DFT results

the reaction SiFI* → SiI* + F* on Ru/Si-terminated CsCl-type RuSi(110) by optB88-vdW//rev-vdW-DF2 (remark: the same calculation in rev-vdW-DF2 missed its lab check) → Ea from the adsorbed reactant 0.66 eV
[Al(C2H5O7P2)(H2O)4] dissolved in water, octahedral, singlet, ligand bound by 2 phosphoryl O, protonated at alcohol O and phosphoryl O; ligand, in any protonation state: 1-hydroxyethane-1,1-diphosphonate by ωB97M-V/SMD//B3LYP-D4 with no outer waters → intrinsic atomic orbital partial charge on aluminum 1.47 e, intrinsic atomic orbital charge on the 1-hydroxyethane-1,1-diphosphonate ligand -2.13 e, average IAO charge per water ligand 0.17 e, IAO partial charge of the most positively charged hydrogen atom 0.452 e
Ta (space group Im-3m), Ag on Ta's site by RPBE (remark: the same calculation in PBEsol missed its lab check) → diagonal component of the isotropic elastic dipole tensor, P11 = P22 = P33 (positive for lattice expansion) -0.7 eV
Si(100)-(2×1), with one OH and one H on each dimer, and every OH on the same side of the row, reaction O-H* + GaMe3 → O-GaMe2* + CH4 (first ligand exchange), 1.18 nm² cell by RPBE//r²SCAN+rVV10 (remark: r2SCAN+rVV10 missed its lab check on barriers; includes a rearrangement after desorption) → max(Ej − Ei) over all states i and later states j of the reaction path, including the desorbed state 0.77 eV
gaseous NiBr2, name: nickel dibromide by ωB97M-V//ωB97X-D3(BJ) (remark: not checked against measurements; not a one-electron transition, so may not be a spectrum's first strong band) → vertical first electron affinity 3.08 eV, anion VDE 3.25 eV
gaseous CoHF2, name: difluorohydridocobalt by ωB97M-V without VV10//ωB97X-D3(BJ) → dipole moment 0.04 D
pristine TiN (100) facet, surface Ti atom (bonded to 5 N, and to O of the adsorbate; 0.1 Å below the adsorbate-free surface's top heavy atom) beside intact adsorbed EtCOOH, adsorbed at a surface density of 0.86 × 10¹⁴ per cm² by r²SCAN on r²SCAN+rVV10 geometries (remark: at best metastable, as a reacted form is lower) → Bader charge on Ti in the ground state 1.89 e, atoms-in-molecules (AIM) charge on Ti with the core vacancy present and its charge counted 1.51 e
OH-terminated m-HfO2(-111) (terminal OH: 2.3 nm⁻², bridging OH: 2.3 nm⁻²), Hf atom (in Br3Hf; bonded to 3 Br, and to 3 O of the surface) of reacted HfBr4 (split into Br3Hf (on Hf and O) and Br (on Hf)), adsorbed at a surface density of 0.76 × 10¹⁴ per cm² by HSE06 ΔSCF on r²SCAN+rVV10 geometries (remark: not checked against measurements; other products may be lower; less sure for a transition metal in a compound) → Hf 4f7/2 binding energy shift relative to Hf bonded to 4 Br in gas-phase HfBr4 -1.66 eV
amorphous carbon-doped silicon oxide (SiCOH) with a methyl/Si molar ratio of unity (represented by Si22C22O33H66), reaction Si-O + H2 → Si-H + H-O of one molecule with one Si-O bond, attack on Si bonded to 2 O and 2 C, cleaving one 1.64 Å bond to O that bridges 2 Si at 137°, site chosen for low TS energy by r²SCAN+rVV10 (remark: the glass is a bond-switching model) → change in zero-point energy on forming the prereaction complex from the gas-phase molecule and the empty glass 0.07 eV, transition-state ΔZPE with respect to the free molecule and the bare glass 0.11 eV, ZPE correction to the reaction energy (from the gas-phase molecule and pristine glass) 0.24 eV
methylated amorphous SiO2 with 2.8 Si-CH3/nm² and 1.4 OH/nm² (model of SiOCH), reaction [C2H3O2]* + HfCl4 → Cl* + [C2H3O2]HfCl3 at a full inhibitor layer of acetic acid (bound by AcOH + OH* → C2H3O2* + H2O; 0.7 per nm²), surface cell area 1.45 nm² by r²SCAN+rVV10 (remark: one patch of a glass that a learned potential made; the slab may have a lower form) → Bader charge of the reacting Si atom at the transition state 3.29 e, Bader charge of the reacting O atom at the transition state -1.28 e, Bader charge of the reacting Hf atom at the transition state 2.49 e, Bader charge of the reacting Cl atom at the transition state -0.76 e
Ru at an Ta site in a-Ta50Si20N30, averaged over sites by RPBE on r²SCAN geometries (remark: not checked against measurements; a learned potential made the glass) → site-substitution energy against elemental bulk Ru and Ta 0.73 eV
clean Mo(110) surface, reaction SiH2(NEt2)2 → C8H21N2Si* + H* (by C-H scission; SiH2(NEt2)2 = bis(diethylamino)silane) at a full inhibitor layer of butanethiol (bound by BuSH → C4H9S* + ½ H2; 5.9 per nm²), surface cell area 1.54 nm² by r²SCAN+rVV10 (remark: not checked against measurements; from a constrained structure, not a true saddle) → ΔETS (vs. separated reactants) 4.57 eV, surface reaction barrier starting from the adsorbed state 5.09 eV, shift of the transition-state energy by the inhibitor, inhibited less uninhibited surface, each at its best site 7.52 eV
surface reaction HCO_ads → CO_ads + H_ads on CoSi2(110), Co/Si termination by harmonic transition-state theory on r²SCAN+rVV10//rev-vdW-DF2 (remark: the same calculation in rev-vdW-DF2 missed its lab check on barriers; the saddle is mainly another motion than the bond's breaking) → log10 k_fwd (s⁻¹) at 200 °C 6.0, log10 k_fwd (s⁻¹) at 300 °C 7.3, log10 k_fwd (s⁻¹) at 400 °C 8.3, log10 kb (s⁻¹ per site, unit coverages) at 300 °C 0.5
gaseous TaCl4(OPh), name: tetrachloro(phenoxo)tantalum by ωB97X-D3(BJ) → zero-point energy correction 2.758 eV
amorphous In-Ga-Zn oxide (In:Ga:Zn = 4:1:1), In atom (bonded to 5 O; 3.90 Å from the defect) at an O vacancy holding one H (charge -1; as H on metal; the missing O was bonded to 2 In, 1 Ga and 1 Zn; nearest metals Zn at 1.8 Å, In at 1.8 Å, Zn at 2.5 Å, In at 2.7 Å and In at 3.5 Å) by r²SCAN (remark: such values missed their lab check, which had only other elements; a learned potential made the glass; it may ionize in a larger cell; metals trap two of the electrons, and in HSE06 such forms are almost never as stable as charge +1) → quadrupole coupling constant C_Q of ¹¹⁵In -221 MHz, quadrupolar asymmetry 0.44
a-InGaZnO4 (cooling rate 270 K/ps), Ga atom (with a share of the trapped electrons; neighbours O at 1.88, 1.88 and 1.93 Å; nearest metal In at 2.64 Å; 2.56 Å from the defect) at interstitial H (charge -1; as a hydroxyl; nearest metals Zn at 2.4 Å, Zn at 2.4 Å, In at 2.5 Å, Ga at 2.6 Å and In at 2.6 Å) by r²SCAN ΔSCF (remark: not checked against measurements; a learned potential made the glass; metals trap two of the electrons, and in HSE06 such forms are almost never as stable as charge +1; without the cell's charged background, about 0.2 eV higher per unit of positive charge) → Ga 2p BE shift vs. mean Ga BE of the defect-free film -0.39 eV